Computed values

formula, symmetry, system, theory, electron work function [eV]
Ba3Al2SnSi, Imm2, "(011) surface plane, terminated by Ba over Sn", r²SCAN, 2.35
UPd2Ge2, I4/mmm, "(001) surface plane, terminated by U over Ge", r²SCAN, 2.52
Sc2Mg2Ag, I4/mmm, "(103) surface, ending in half a plane of Ag over Sc", r²SCAN, 3.73
MnPd6In, P4/mmm, "(001) surface plane, terminated by PdIn over 2 Pd", r²SCAN, 4.50